With r2SCAN+rVV10, we obtain for one NH3 molecule in amorphous GeSe2 network (at one cell's bottleneck, in a ring of 10 Ge and 10 Se atoms, centred 2.37 Å from the nearest atom of the undisturbed glass, closest contact N to Se 2.65 Å) (remark: a learned potential made the glass; the top is approximate, as no saddle converged) a length of the hop over the barrier of 3.4 Å, a largest net move of an atom of the glass in the hop over the barrier of 0.4 Å, a barrier of that single hop from its shallower side (at coarser settings) of 0.07 eV and a barrier of that single hop from its deeper side (at coarser settings) of 0.53 eV.

Calculations on one Ne atom in amorphous MgAl2O4 network (at one cell's bottleneck, in a ring of 2 Al, 2 Mg and 4 O atoms, centred 1.86 Å from the nearest atom of the undisturbed glass, closest contact Ne to Al 2.13 Å) with r2SCAN+rVV10 (remark: a learned potential made the glass) yield a length of the hop over the barrier of 3.9 Å, a largest net move of an atom of the glass in the hop over the barrier of 0.2 Å, a barrier of that single hop from its shallower side (at coarser settings) of 0.86 eV and a barrier of that single hop from its deeper side (at coarser settings) of 2.25 eV.

Calculations on one He atom in amorphous Hf2Si2O5N2 network (at one cell's bottleneck, in a ring of 1 Hf, 5 Si, 4 N and 2 O atoms, centred 1.98 Å from the nearest atom of the undisturbed glass, closest contact He to O 2.17 Å) with r2SCAN+rVV10 (remark: a learned potential made the glass) yield a length of the hop over the barrier of 3.3 Å, a largest net move of an atom of the glass in the hop over the barrier of 0.1 Å, a barrier of that single hop from its shallower side (at coarser settings) of 0.28 eV and a barrier of that single hop from its deeper side (at coarser settings) of 0.46 eV.

With r2SCAN+rVV10, we obtain for one triplet O2 molecule in amorphous Sc2O3 network (at one cell's bottleneck, in a ring of 4 Sc and 4 O atoms, centred 1.1 Å from the nearest atom of the undisturbed glass, closest contact O to Sc 2.21 Å) (remark: a learned potential made the glass; bonds of the glass change; the search can miss sites where the gas takes an electron or reacts; for the intact gas, which may also react with the glass; the gas is partly an ion, which semilocal DFT favours; some of the gas's spin passes to the glass; one of the path's saddles is unconfirmed, so the barrier may be too low; a lower path may be missing) a length of the hop over the barrier of 2.1 Å, a largest net move of an atom of the glass in the hop over the barrier of 1.1 Å, a barrier of that single hop from its shallower side (at coarser settings) of 0.53 eV and a barrier of that single hop from its deeper side (at coarser settings) of 0.81 eV.